Simulation summary

1. CO2 adsorbed on bare monoclinic ZrO2(-111), coverage 0.75 per nm², intact: r²SCAN+rVV10 closest bonding distance of adsorbate C to surface Zr 2.54 Å, closest bonding distance of adsorbate O to surface Zr 2.22 Å, closest bonding distance of adsorbate C to surface O 1.33 Å, largest change in C-O bond length on adsorption 0.109 Å